* Xe (Im-3m): r2SCAN+D3(BJ) calculated band gap 6.94 eV; vs measured: Xe (fcc, Fm-3m): band gap 9.3 eV
* C$_8$H$_4$I$_2$O$_2$ (C2/c): HSE06+D3(BJ) calculated band gap 4.37 eV
* GaAu$_2$AsSe$_4$ (I$\bar{4}$): PBEsol calculated band gap 0.25 eV
* Zr3S3Se2Te (P3m1), +1.6% biaxial strain in the (0001) plane, other dimensions held: rev-vdW-DF2 calculated band gap 0.00 eV